in-layer Li interstitial defect in free-standing ML 2H-MoTe2; HSE06 (remark: the same atoms are lower as another defect; such sites, shapes and spins missed their lab check); Bader charge of the Li atom (charge -1): 0.80 e; distance from the Li atom to its nearest neighbour, Mo (charge -2): 2.38 Å; Bader charge of the Li atom (charge -2): 0.80 e